Computed values

## ZnVTi (P2₁/m, No. 11)
r2SCAN results
resistivity–mean free path product along the worst axis: 60.3 ×10⁻¹⁶ Ω m²

## SnRh₂Ca₂ (Immm, No. 71)
r2SCAN results
resistivity–mean free path product along the worst axis: 22.2 ×10⁻¹⁶ Ω m²